Computed values

## BaCuSn [Imm2]
r2SCAN meta-GGA results
remark: doubtful
e-ph coupling constant: 0.281
electron mean free path at room temperature: 13.58 nm

## trigonal WVCN [P3m1, No. 156], uniaxially strained by -0.8% along [11-20]
r2SCAN meta-GGA results
remark: doubtful
e-ph coupling constant: 0.106
electron mean free path at room temperature: 18.64 nm

## cubic Al4Ni3Pt [Im-3m, No. 229]
r2SCAN meta-GGA results
e-ph coupling constant: 0.387
electron mean free path at room temperature: 12.54 nm

## cubic ordered Mg0.5Zn0.5Pt3 [Fm-3m, No. 225]
r2SCAN meta-GGA results
e-ph coupling constant: 0.564
electron mean free path at room temperature: 5.078 nm

## AgCu3 [Pmmm]
DFT (PBEsol) results
e-ph coupling constant: 0.140
electron mean free path at room temperature: 35.75 nm

## orthorhombic Ti3CN2 [Immm, No. 71]
r2SCAN meta-GGA results
e-ph coupling constant: 0.534
electron mean free path at room temperature: 5.646 nm

## orthorhombic VZrB4 [Immm, No. 71]
r2SCAN meta-GGA results
e-ph coupling constant: 0.352
electron mean free path at room temperature: 7.812 nm

## hexagonal InAuTi [P6_3/mmc, No. 194]
r2SCAN meta-GGA results
e-ph coupling constant: 0.651
electron mean free path at room temperature: 2.456 nm

## orthorhombic ordered Ta0.25Nb0.75 [Cmcm, No. 63]
r2SCAN meta-GGA results
e-ph coupling constant: 1.361
electron mean free path at room temperature: 2.279 nm

## orthorhombic PtPdCa2N2 [Pmmm, No. 47]
DFT (PBEsol) results
remark: doubtful
e-ph coupling constant: 0.115
electron mean free path at room temperature: 25.96 nm

## orthorhombic PdNb3 [Cmmm, No. 65]
r2SCAN meta-GGA results
e-ph coupling constant: 0.617
electron mean free path at room temperature: 4.689 nm

## NiAl [P213]
r2SCAN meta-GGA results
e-ph coupling constant: 0.162
electron mean free path at room temperature: 13.32 nm